* gaseous POBr2, name: dibromooxophosphorus: binary-encounter-Bethe (BEB) theory on G0W0 levels//ωB97X-D3(BJ) (remark: not checked against measurements) k_ion (Maxwellian electrons, k_BT = 2 eV) 2.8e-16 m³/s, k_ion (Maxwellian electrons, k_BT = 3 eV) 2.5e-15 m³/s, k_ion (Maxwellian electrons, k_BT = 5 eV) 1.7e-14 m³/s, k_ion (Maxwellian electrons, k_BT = 10 eV) 9e-14 m³/s
* In-Ga-Zn oxide (amorphous, 3:1:2 metal atomic ratio), O atom (bonded to 3 In and 1 Zn; 2.69 Å from the defect) at interstitial H (charge -1; as a hydroxyl; nearest metals Ga at 2.3 Å, Zn at 2.6 Å, In at 2.7 Å, Ga at 2.8 Å and In at 2.8 Å): LAK on r2SCAN geometries (remark: such values missed their lab check; a learned potential made the glass; it may ionize in a larger cell; metals trap two of the electrons, and in HSE06 such forms are almost never as stable as charge +1) ¹⁷O quadrupole coupling C_Q (eQV_zz/h) -3.14 MHz
* hydroxyl-terminated α-Al2O3(0001) (15.3 μ-OH/nm²), band of the antisymmetric deformation of CH3 bonded to Si (6 modes per cell) at the reacting site before the step O-SiMe3* + AlMe3 → O-AlMe2* + SiMe4 (earlier: SiMe3(NMe2) binds at O-H and loses NMe2 as HNMe2), 1.4 nm² surface cell: rev-vdW-DF2 (remark: not checked against measurements) IR intensity per cell with the field normal to the surface 9.0 km/mol
* H-passivated Si(111), reaction CH3(g) + H* → CH4(g) (abstraction by a radical) at a surface Si atom, 1.15 nm² supercell: RPBE//r2SCAN+rVV10 (remark: r2SCAN+rVV10 missed its lab check on barriers) activation energy with respect to the adsorbed reactant 0.05 eV, ΔE‡ measured from the infinitely separated reactants 0.08 eV, energy barrier of the reverse surface reaction, from adsorbed products 1.34 eV, energetic span of the reaction path, desorption included (largest rise from any state to a later one) 0.08 eV
* SiH2I2 adsorbed on fluorinated bixbyite In2O3(111), with 3.4 bridging F per nm², coverage 0.56 per nm², intact: rev-vdW-DF2//r2SCAN+rVV10 (remark: not checked against measurements; partly dissociated, with a bond stretched by over 18%; at best metastable, as a reacted form is lower in r2SCAN+rVV10; a bond of the surface opens) E_ads (negative for stable adsorption) -1.54 eV
* zinc-blende GaAs (F-43m), O on As's site next to Si on As's site, charge 0, Cs symmetry, local vibrational mode: the 4th highest of 6: r2SCAN harmonic ¹⁶O → ¹⁸O isotope shift for the defect O atom -20.3 1/cm
* saturated AlN(10-10) with one Al–OH bond per topmost Al and one N–H bond per topmost N, band of the Al-O stretch of OH bonded to Al (mixed with the motion of the slab's own bonds; one mode per cell) at the reacting site after the step O-H* + Hf(NMe2)4 → O-Hf(NMe2)3* + HNMe2, 0.9 nm² surface cell: rev-vdW-DF2 (remark: not checked against measurements; the product may have lower forms) IR intensity per cell with the field normal to the surface 6.0 km/mol
* aqueous conversion of [Si(C9H6NO)(OH)4]⁻ (trigonal bipyramidal, singlet, ligand bound by 1 phenolic O) to [SiO(C9H6NO)(OH)2]⁻ (tetrahedral, singlet, ligand bound by 1 phenolic O), balanced by liquid water; ligand, in any protonation state: 8-hydroxyquinolinate: PBE0-D3(BJ)/SMD//B3LYP-D4 with no outer waters (remark: not checked against measurements) Gibbs energy change under standard-state conditions at 25 °C -5.8 kJ/mol
* hydroxylated α-cristobalite SiO2(101) (single silanols, 4.9 OH/nm²), C atom (in C2H7O3Si; bonded to 3 H and Si; one of 2 alike) of the adsorbed product of the step O-SiHMe2* + O3 → O-SiMe2(OOOH)* (earlier: SiH2Me2 binds at O-H and loses H as H2), at a coverage of 0.61/nm²: PBEsol ΔSCF on r2SCAN+rVV10 geometries (remark: its lab check passed, but had no case like this; the product may have lower forms) binding energy E_b of the carbon 1s level with respect to the vacuum level of the surface without adsorbates (calibrated to one measured line) 289.74 eV
* a-InGaO (In:Ga = 3:1), O atom (bonded to 3 In; 3.00 Å from the defect) at an O vacancy with one H 3.7 Å away (charge -1; as H on metal; the missing O was bonded to 2 In and 1 Ga; the metals nearest to the vacant site are In at 2.0 Å, In at 2.0 Å, In at 3.4 Å, In at 3.4 Å and In at 3.5 Å): r2SCAN (remark: such values missed their lab check; a learned potential made the glass; metals trap two of the electrons, and in HSE06 such forms are almost never as stable as charge +1) ¹⁷O quadrupole coupling C_Q (eQV_zz/h) 4.01 MHz, electric-field-gradient (EFG) asymmetry η 0.33
* bare β-Si3N4(0001), band of the C-H stretch of CH3 bonded to Si (the lower in wavenumber of 2 such; one mode per cell) at the reacting site after the step SiMe3(NMe2) → SiMe3* + NMe2*, 1.5 nm² cell: rev-vdW-DF2 (remark: not checked against measurements; the product may have lower forms) IR intensity per cell with the field normal to the surface 6.7 km/mol
* H interstitial near the SiO2–Si(001) interface, 0.5 Å into the Si from interface 1, bonded to 1 O at charge +1, bonded to 1 Si at charge -1, Fermi level at the VBM of Si, against H2 molecules: r2SCAN (remark: one site in one model; its depth differs with its charge; not checked against measurements) E_form(q = +1) 0.92 eV, E_form(q = -1) 1.93 eV
* SiHI2 on Si-terminated tetragonal MoSi2(112) with 6.5 preadsorbed Br atoms per nm², supercell area of 1.24 nm²: rev-vdW-DF2 (remark: this method missed its lab check on clean surfaces; the surface itself rearranges; the layer rearranges into a higher form than its reference, and a lower one may exist; the layer has a lower arrangement that the search missed) E_form (ref. HI(g), SiH4(g), H2(g)) -1.55 eV
* a single Co adatom on Ru(0001) with Mo in a quarter of its top layer: r2SCAN+rVV10 (remark: not checked against measurements; the added element's arrangement is assumed) ΔE_hop, easy direction 0.355 eV
* gallium mononitride, Ag interstitial (Ag_i), charge +2, spin 1/2, about Cs symmetry, nucleus: Ga with 4 N at 1.88 to 2.03 Å and 1 Ag at 2.53 Å, 4.24 Å from the atom with the most spin, mean of 2 alike: r2SCAN on HSE06 geometries ⁶⁹Ga quadrupolar coupling constant C_Q -30.8 MHz, net spin within the atom's Voronoi cell 0.000 electrons
* baddeleyite-type hafnium(IV) oxide, Ti incorporated on the Hf sublattice adjacent to an O monovacancy (Ti_Hf–V_O), O site type: 3 × Hf at mean 2.08 Å, spin polarization 0 μB at q = +2 and 1 μB at q = +1: r2SCAN (remark: this method missed its lab check) (+2/+1) thermodynamic transition level above the valence band edge 2.53 eV, (+2/+1) thermodynamic transition level below the conduction band edge 2.05 eV